According to DFT (r2SCAN), strontium iridium aluminum silicide (SrIr4Al2Si2) (I4/mmm) has a magnetic moment of 0.00 μ_B/atom.
According to DFT (r2SCAN), tantalum germanide (TaGe2) (Pnma) has a magnetic moment of 0.00 μ_B/atom.
At the DFT (r2SCAN) level, Ta3Sc6C6S2Br (P63/mmc) shows a mean atomic volume of 13.8 Å3/atom.
According to r²SCAN+D4, lutetium hafnium sulfide (Lu4Hf3S12) (C2/m) has a modulus of rigidity (G) of 23 GPa and a Young's modulus of elasticity of 56 GPa.
At the hybrid DFT (HSE06) level, KGeBr3 (Pnma) shows an enthalpy of formation of -1.11 eV per atom.
According to DFT (r2SCAN), GaCo2GeSb (P3m1) has a compression modulus of 133 GPa.
According to DFT (r2SCAN), silver mercury vanadium oxide (AgHgVO4) (Fdd2) has a modulus of rigidity (G) of 14 GPa and a Young's modulus of elasticity of 40 GPa.
According to HSE06+TS (on r²SCAN+rVV10's structures), bismuth sulfide (BiS2) (C2/m) (scheme: MBD-FI, parts: layers) has an interlayer binding energy at the HSE06+TS level of 33.8 meV Å⁻².
At the DFT (r2SCAN) level, aluminum tin oxide (Al8SnO14) (C2/m) shows a modulus of rigidity (G) of 92 GPa and a Young's modulus of elasticity of 235 GPa.
At the DFT (r2SCAN) level, Ir3Se6Br2 (R-3) shows an enthalpy of formation of -0.18 eV per atom.
According to r²SCAN+rVV10, Cu3Te3I (P-421m) (ISPIN = 1) has an enthalpy of formation of -0.02 eV per atom.
At the r²SCAN+rVV10 level, the (1 0 0) surface plane of Tl4SiCS6 (P-1) shows a VBM depth below vacuum of 5.05 eV.